Compound; Space group; System; Theory; Result
SnZrS2Se2; P-1; substitutional aluminum impurity at the tin site, 1/4 substitution; rVV10; DOS within ~0.4 eV of EF 0.378 states/eV per atom
ScHf2Si2 (scandium hafnium silicide); P4/mbm; (100) slab, film thickness 14.0 Å; HSE03+SOC; calculated band gap Eg 0.00 eV
Mg-Zr-Mo compound MgZr2Mo; P4/mmm; (110) slab, film thickness 7.2 Å; PET-MAD-S 1.6 (machine-learned potential); surface energy γ 1.70 J m-2
Rb5Cl4I(100); C2/m; film thickness 13.7 Å; HSE12; ionization energy 5.25 eV